beta-Si3N4 (space group P63/m), C on Si's site next to interstitial O, charge -1, spin 1/2, about C1 symmetry, nucleus: N with 2 Si at 1.71 Å, with the most spin by HSE06 (remark: this charge is never the stable one) -> nitrogen-14 hyperfine interaction tensor eigenvalue closest to zero -11.8 MHz, intermediate-magnitude principal value of the ¹⁴N hyperfine tensor -12.4 MHz, largest-magnitude principal component of the nitrogen-14 hyperfine interaction 99.5 MHz, core-polarization contribution to the ¹⁴N isotropic hyperfine coupling constant -36.6 MHz
gallium nitride (GaN), vacancy–Ge defect pair (V(Ga)–Ge(Ga)), charge +1, spin 3/2, about C1 symmetry, nucleus: N with 3 Ga at 1.92 to 1.94 Å, 3.6 Å from the atom with the most spin, mean of 2 alike by HSE06 (remark: the ground state is unsure) -> nitrogen-14 hyperfine interaction tensor eigenvalue closest to zero -1.03 MHz, intermediate-magnitude principal value of the ¹⁴N hyperfine tensor -1.07 MHz, largest-magnitude principal component of the nitrogen-14 hyperfine interaction 37.7 MHz, core-polarization contribution to the ¹⁴N isotropic hyperfine coupling constant -13.2 MHz